Simulation summary

Compound; Space group; System; Theory; Remark; Result
cubic BaSnO3; Pm-3m; +1% uniaxial strain along [001]; DFT-r2SCAN; -; "E(ε) − E(0) 0.984 meV atom⁻¹; uniaxial tensile stress (negative in compression) 2.362 GPa"
HgMgTe2; P4/mmm; -; DFT-PBEsol; doubtful; average electron speed at the Fermi level 7.106 10⁵ m/s
InScO3; R32; -4.5% equibiaxial strain in (0001), other strain components zero; DFT-PBE; -; calculated band gap 3.5 eV
GaInN2; P3m1; -0.5% uniaxial strain parallel to [0001]; DFT-PBE; -; "E(ε) − E(0) 0.288 meV atom⁻¹; uniaxial tensile stress (negative in compression) -1.213 GPa"